First-principles data

ωB97X-D3(BJ) run on the gas-phase protolysis Ta(N(CH3)2)5 + HCOOH → Ta(N(CH3)2)4(HCOO) + HN(CH3)2 finished: length of the newly formed Ta–O bond in the first product = 2.21 Å, Mayer bond order (MBO) of the newly formed Ta–O bond in the first product = 0.93, Hirshfeld partial charge on the Ta atom of the first product = 0.72 e, length of the newly formed H–N bond in the second product = 1.01 Å, Mayer bond index for the H-N bond formed in the second product = 0.98
B3LYP-D4/C-PCM run on first transition state for Ta-O bond cleavage by F⁻ in the Ta2O5 cluster model TaO(OH)2-OTaO(OH)2 in water, 6 further explicit waters, etchant at 1 mol/L, a path on which the metal first binds the new group; at this point: Ta-F forms finished: Ta–O(leaving group) distance = 1.973 Å, imaginary-mode frequency νi (magnitude) = 82 cm^-1, forming Ta–F bond distance = 3.125 Å, angle between the forming bond and the leaving-group bond = 70 degrees
B3LYP-D4/C-PCM run on third transition state (TS3) on the pathway in which HF2⁻ attacks TaO(OH)2-OTaO(OH)2 (a cluster representing Ta2O5) in water and cleaves its Ta–O bond, 3 further explicit waters, etchant at 1 mol/L, a path on which the metal first binds the new group; at this point: Ta-F forms finished: Ta–O(leaving group) distance = 1.963 Å, imaginary-mode frequency νi (magnitude) = 83 cm^-1, forming Ta–F bond distance = 3.157 Å, angle between the forming bond and the leaving-group bond = 72 degrees